Computed values

(001)-oriented FeAl5 surface (Pmma), 6.9 Å thick layer / DFT-HSE06 / theoretical energy band gap: 0.00 eV
Ga2Ge2O7 (P21/c) / DFT-r2SCAN / theoretical energy band gap: 3.36 eV
Sc2GeS (R-3m) / DFT-r2SCAN / theoretical energy band gap: 0.00 eV
Sb3Se2 (C2/m) / SG4 / theoretical energy band gap: 0.00 eV